Simulation summary

Calculations on the (010) surface of TaNbNi2Al4 (space group Cm) (9.4 Å film) with r2SCAN meta-GGA yield an average nearest-neighbor distance of 2.525 Å, a film thickness t from the outermost nuclear positions of 7.943 Å and a minimum atomic pair distance r_min of 2.400 Å.
Calculations on the (010) facet of alpha-lead dioxide (8.9 Å film) with r2SCAN meta-GGA yield an average nearest-neighbor distance of 2.112 Å, a film thickness t from the outermost nuclear positions of 7.858 Å and a minimum atomic pair distance r_min of 2.088 Å.
Calculations on the (110) surface of Ti2MoSb (space group P4/mmm) (9.6 Å film) with r2SCAN meta-GGA yield an average nearest-neighbor distance of 2.672 Å, a film thickness t from the outermost nuclear positions of 8.174 Å and a minimum atomic pair distance r_min of 2.564 Å.
Calculations on the (110) surface of Mn2FeGe (space group F-43m) (10.0 Å film) with DFT (PBEsol) (remark: doubtful) yield an average nearest-neighbor distance of 2.390 Å, a film thickness t from the outermost nuclear positions of 8.273 Å and a minimum atomic pair distance r_min of 2.344 Å.
With r2SCAN meta-GGA, we obtain for the (110) surface of TiRu5Al4 (space group P4/mmm) (6.4 Å film) an average nearest-neighbor distance of 2.555 Å, a film thickness t from the outermost nuclear positions of 4.234 Å and a minimum atomic pair distance r_min of 2.542 Å.
Calculations on the (11-20) surface of GdPtP (space group P-6m2) (8.2 Å film) with DFT (PBEsol) yield an average nearest-neighbor distance of 2.525 Å, a film thickness t from the outermost nuclear positions of 6.240 Å and a minimum atomic pair distance r_min of 2.322 Å.
With r2SCAN meta-GGA, we obtain for the (010) facet of Sc₃RhGaAl₂Sn₂ (space group Amm2) (12.0 Å film) an average nearest-neighbor distance of 2.677 Å, a film thickness t from the outermost nuclear positions of 10.37 Å and a minimum atomic pair distance r_min of 2.531 Å.
Calculations on the (100) surface of ZrTi2SiO8 (space group Cmmm) (9.5 Å film) with HSE06 hybrid DFT yield an average nearest-neighbor distance of 1.843 Å, a film thickness t from the outermost nuclear positions of 8.695 Å and a minimum atomic pair distance r_min of 1.689 Å.
With r2SCAN meta-GGA, we obtain for the (101) facet of BaScAu (space group P4/nmm) (12.1 Å film) an average nearest-neighbor distance of 2.921 Å, a film thickness t from the outermost nuclear positions of 11.07 Å and a minimum atomic pair distance r_min of 2.611 Å.
With r2SCAN meta-GGA, we obtain for the (100) facet of Y₂Cu₂Ga (space group Immm) (8.2 Å film) an average nearest-neighbor distance of 2.655 Å, a film thickness t from the outermost nuclear positions of 6.270 Å and a minimum atomic pair distance r_min of 2.413 Å.
Calculations on the (100) facet of CoCu₄Al₅ (space group C2/m) (5.0 Å film) with r2SCAN meta-GGA yield an average nearest-neighbor distance of 2.373 Å, a film thickness t from the outermost nuclear positions of 4.534 Å and a minimum atomic pair distance r_min of 2.267 Å.
With DFT (PBEsol), we obtain for the (001) facet of Fe₂Pt₂Pd₅ (space group C2/m) (7.8 Å film) an average nearest-neighbor distance of 2.609 Å, a film thickness t from the outermost nuclear positions of 6.864 Å and a minimum atomic pair distance r_min of 2.588 Å.